Calculated properties

a mean-field microkinetic model on rev-vdW-DF2 (worse than guessing on published processes) predicts that thermal ALD of Rh on the Rh(111) surface from alternating pulses of [RhCl(PF3)2]2 and B2H6 (doses: 10 Pa for 2 s then 100 Pa for 10 s, with 5 s purges) (remark: this model missed its lab check; saturation is unsure, as dense layers rebuild the surface; rests on which adsorbates are assumed to crowd each other; the film may be impure) has a lower limit of the ALD temperature window (scanned from 50 to 400 °C) of 75 °C and an upper bound of the ALD temperature window, 50–400 °C scan of 150 °C.
a mean-field microkinetic model on r2SCAN+rVV10//rev-vdW-DF2 (worse than guessing on published processes) predicts that thermal ALD of Ru on Ru(0001) from Ru(dmbd)(CO)3, then HCOOH (doses: 10 Pa for 2 s then 100 Pa for 10 s, with 5 s purges, dmbd: 2,3-dimethylbutadiene) (remark: this model missed its lab check; the model has no sink for the precursor's carbon, so any that stays limits growth) has a lower limit of the ALD temperature window (scanned from 50 to 400 °C) of 375 °C.